Simulation summary

TiV (Cmmm), on the lattice of TiNb
functional: PBEsol+SOC
density of states within about 0.2 eV of the Fermi energy: 2.179 states/eV per atom
maximum local spin moment: 0.950 μ_B
magnitude of the largest atomic orbital magnetic moment: 0.016 μ_B

MgY3N (Pm-3m)
functional: SCAN
density of states within about 0.2 eV of the Fermi energy: 1.043 states/eV per atom

Rh2CdIn (P4/mmm)
functional: r2SCAN+SOC
density of states within about 0.2 eV of the Fermi energy: 0.346 states/eV per atom
mean carrier speed at the Fermi energy: 5.805 10⁵ m/s

HfRu2Sn (Fm-3m), on the lattice of TiRu2Sn
functional: LDA (VWN)
density of states within about 0.2 eV of the Fermi energy: 0.102 states/eV per atom

CaNiSiGe2 (I4mm)
functional: hybrid DFT (HSE06)
density of states within about 0.2 eV of the Fermi energy: 0.261 states/eV per atom

Lu3TaN4 (Cmmm)
functional: optB88-vdW
density of states within about 0.2 eV of the Fermi energy: 0.223 states/eV per atom

BaAu2Ga (R-3m)
functional: AM05
density of states within about 0.2 eV of the Fermi energy: 0.464 states/eV per atom
mean carrier speed at the Fermi energy: 6.940 10⁵ m/s

In3NAsSb (P3m1), -1% uniaxial strain along [1-100]
functional: DFT (r2SCAN)
density of states within about 0.2 eV of the Fermi energy: 0.164 states/eV per atom
product of resistivity and electron mean free path, averaged over directions: 67.24 10⁻¹⁶ Ω m²
strain energy: 0.341 meV atom⁻¹
uniaxial stress σ (positive in tension): -0.467 GPa

Mg2Pb3 (R-3m)
functional: DFT-LDA
remark: doubtful
density of states within about 0.2 eV of the Fermi energy: 0.482 states/eV per atom

TaMoCo6 (P4/mmm)
functional: vdW-DF3-opt2
density of states within about 0.2 eV of the Fermi energy: 0.922 states/eV per atom

ScZrNi2 (P4/mmm), on the lattice of ScZrRu2
functional: DFT (PBEsol)
density of states within about 0.2 eV of the Fermi energy: 0.983 states/eV per atom
mean carrier speed at the Fermi energy: 3.766 10⁵ m/s
Drude ħω_p (rms average over x, y and z): 5.253 eV
in-plane Drude plasma frequency: 5.329 eV
c-axis unscreened plasma energy: 5.097 eV
product of resistivity and electron mean free path, averaged over directions: 7.809 10⁻¹⁶ Ω m²

WNi6Zn (P4/mmm)
functional: DFT-LDA
density of states within about 0.2 eV of the Fermi energy: 0.274 states/eV per atom

Ti2InSb3 (P-4m2)
functional: DFT (r2SCAN)
density of states within about 0.2 eV of the Fermi energy: 0.519 states/eV per atom
Drude ħω_p (rms average over x, y and z): 3.370 eV
in-plane Drude plasma frequency: 3.918 eV
c-axis unscreened plasma energy: 1.838 eV
product of resistivity and electron mean free path, averaged over directions: 20.79 10⁻¹⁶ Ω m²
product of resistivity and electron mean free path in the ab plane: 15.51 10⁻¹⁶ Ω m²

WSe4 (P4/mcc)
functional: DFT-LDA
remark: doubtful
density of states within about 0.2 eV of the Fermi energy: 0.504 states/eV per atom

HfAuAl (P6_3/mmc), on the lattice of NbAuAl
functional: r2SCAN+rVV10
density of states within about 0.2 eV of the Fermi energy: 0.696 states/eV per atom

Ta2NbMoC3 (R3m)
functional: DFT-LDA
density of states within about 0.2 eV of the Fermi energy: 0.443 states/eV per atom

Ga3AlN2P2 (P3m1)
functional: DFT (PBEsol)
density of states within about 0.2 eV of the Fermi energy: 0.091 states/eV per atom
G_Hill: 53.72 GPa
modulus of elasticity (Hill average): 138.8 GPa
stiffness matrix element C11: 171.8 GPa
stiffness matrix element C12: 80.30 GPa
stiffness matrix element C13: 61.84 GPa

Cd2OTe (I-42d), +1.5% biaxial strain in the (001) plane
functional: optB88-vdW
density of states within about 0.2 eV of the Fermi energy: 0.155 states/eV per atom

Cu5AuIn2 (I4/mmm), on the lattice of Pd5AuIn2
functional: DFT (r2SCAN)
density of states within about 0.2 eV of the Fermi energy: 0.306 states/eV per atom

Ti4Ga2CN (P-3m1)
functional: LDA (VWN)
remark: doubtful: the average over energy may be far from the value at the Fermi level itself, and can even change the other way
density of states within about 0.2 eV of the Fermi energy: 0.425 states/eV per atom

SnMoS4 (Amm2)
functional: optB88-vdW
density of states within about 0.2 eV of the Fermi energy: 0.496 states/eV per atom

Zr2Ir3Cd2 (R-3m), -1.2% uniaxial strain along [1-100]
functional: HSEsol
density of states within about 0.2 eV of the Fermi energy: 0.394 states/eV per atom
strain energy: 1.530 meV atom⁻¹
uniaxial stress σ (positive in tension): -2.214 GPa

Si2CGe (P6_3mc)
functional: r2SCAN+D3(BJ)
density of states within about 0.2 eV of the Fermi energy: 0.147 states/eV per atom

PtGe2 (Pnnm)
functional: hybrid DFT (HSE06)
density of states within about 0.2 eV of the Fermi energy: 0.293 states/eV per atom

Mo4CuGa (I422), on the lattice of Ta4CuGa
functional: WC
density of states within about 0.2 eV of the Fermi energy: 0.714 states/eV per atom

Cu4As (I4/m)
functional: DFT-LDA
density of states within about 0.2 eV of the Fermi energy: 0.289 states/eV per atom

YMo2B6 (P6/mmm)
functional: DFT (PBEsol)
density of states within about 0.2 eV of the Fermi energy: 0.469 states/eV per atom
G_Hill: 170.8 GPa
modulus of elasticity (Hill average): 420.8 GPa
stiffness matrix element C11: 533.4 GPa
stiffness matrix element C12: 92.49 GPa
stiffness matrix element C13: 194.8 GPa

Sc2S (P4/nmm), -0.75% biaxial strain in the (100) plane
functional: r2SCAN+D3(BJ)
density of states within about 0.2 eV of the Fermi energy: 0.671 states/eV per atom
strain energy: 0.925 meV atom⁻¹
avg. in-plane stress (+ = tension): -1.016 GPa

MgYAlGe2 (P3m1)
functional: DFT-LDA
density of states within about 0.2 eV of the Fermi energy: 0.169 states/eV per atom

Pd2B (C2/m), on the lattice of Ni2B
functional: DFT (PBEsol)
density of states within about 0.2 eV of the Fermi energy: 0.231 states/eV per atom
Drude ħω_p (rms average over x, y and z): 6.251 eV
product of resistivity and electron mean free path, averaged over directions: 10.06 10⁻¹⁶ Ω m²

Mg2ScWS3O3 (P1)
functional: DFT (r2SCAN)
remark: doubtful: a missing or small moment may come from starting with too little spin, or none
density of states within about 0.2 eV of the Fermi energy: 0.320 states/eV per atom

ScNi4Pb (Cmmm)
functional: HSE03
density of states within about 0.2 eV of the Fermi energy: 0.642 states/eV per atom